Simulation summary

| crystal | space group | case | method | remark | result |
|---|---|---|---|---|---|
| cubic TiSrO₃ | - | +1.12% shear strain between [110] and [001] | DFT-r2SCAN | - | energy relative to the unstrained cell 0.577 meV/atom; shear stress 1.368 GPa |
| delafossite GaAgO₂ | No. 166 | -2% uniaxial strain along [0001] | DFT-PBEsol | - | energy relative to the unstrained cell 6.195 meV/atom; uniaxial stress, positive in tension -8.175 GPa |
| Zn₂OS | No. 122 | -3.6% biaxial strain in the (100) plane, other dimensions held | DFT-r2SCAN | doubtful: two programs disagree under PBEsol | energy relative to the unstrained cell 30.66 meV/atom |
| Al₂NP | No. 156 | +0.8% biaxial strain in the (11-20) plane | DFT-r2SCAN | - | energy relative to the unstrained cell 1.463 meV/atom; mean in-plane stress, positive in tension 2.069 GPa |
| PtSnS₂Se₂ | No. 164 | -2% biaxial strain in the (0001) plane | r²SCAN+rVV10 | - | energy relative to the unstrained cell 9.468 meV/atom; mean in-plane stress, positive in tension -3.388 GPa |
| MgTe | R-3m | +2% uniaxial strain along [11-20] | r²SCAN+rVV10 | - | energy relative to the unstrained cell 1.412 meV/atom; uniaxial stress, positive in tension 0.667 GPa |
| rock-salt SrO | - | -0.5% uniaxial strain along [110] | PET-OMAD-S (machine-learned potential) | - | energy relative to the unstrained cell 0.180 meV/atom; uniaxial stress, positive in tension -0.678 GPa |
| ZnInTlSiTe₄ | No. 23 | +1% uniaxial strain along [100] | SevenNet-l3i5 (machine-learned potential) | - | energy relative to the unstrained cell 0.469 meV/atom; uniaxial stress, positive in tension 0.471 GPa |